We ran r2SCAN meta-GGA on tetragonal Pb5SSe3Te in I4mm, no. 107 (-2.25% uniaxial strain along [001], other dimensions held) and found that its computed band gap is 0.5 eV.
We ran DFT (PBEsol) on orthorhombic Mg3WN3 in Cmcm, no. 63 and found that its bulk modulus is 142 GPa.
When monoclinic Li2Ga2Se3Te in C2, no. 5 (-2% biaxial strain in the (010) plane) is calculated with PET-OMat-S (machine-learned potential), the energy relative to the unstrained cell is 3.387 meV/atom and the mean in-plane stress, positive in tension is -1.088 GPa.
When ReAlGe in P4/nmm (on the lattice of ReAlSi) is calculated with DFT (PBEsol), the mean distance to the nearest neighbour is 2.572 Å and the mean distance from the Ge site to its 10 nearest neighbours is 2.623 Å.
We ran HSE06 hybrid DFT on NaCl-type gallium telluride (-2% uniaxial strain along [111]) and found that its density of states within about 0.2 eV of the Fermi level is 0.390 states/eV per atom, its mean Fermi velocity is 11.47 10⁵ m/s, its energy relative to the unstrained cell is -0.737 meV/atom and its uniaxial stress, positive in tension is 0.178 GPa.
When zinc-blende beryllium telluride (+0.5% uniaxial strain along [001]) is calculated with DFT (PBEsol), the computed band gap is 1.8 eV. In the lab, unstrained BeTe (F-43m) shows a band gap of 2.8 eV.
When monoclinic Si2STeSe2 in Cm, no. 8 is calculated with RPA@r2SCAN, the formation energy is -0.5 eV/atom.
We ran r2SCAN meta-GGA on LiTa3O8 in C2/c and found that its static dielectric constant is 27.